Calculations on Ge at the coincidence interface of Rh(111) with Al-terminated α-Al2O3(0001) (most stable site, one solute atom per 0.75 nm², matched at 3:1 surface cells, rotated by 30°, Al2O3 strained by -2.2% and -2.2%) with r2SCAN meta-GGA (remark: an idealized interface, with no sites tried inside the Al2O3; the host has moments that may be an artifact) yield a shortest Ge-Rh distance from the solute of 2.62 Å and a Voronoi atomic volume of segregated Ge of 13.4 Å^3.